Computed values

compound & space group & method & remark & Sc$_{3}$AlN$_{4}$–Ga$_{3}$AlN$_{4}$ mixing energy (C2/m endmembers as reference) [meV/atom] \\
\hline
Sc2GaAlN4 & Cm & PBEsol & doubtful: it includes the strain energy of another functional's geometry & 26.95 \\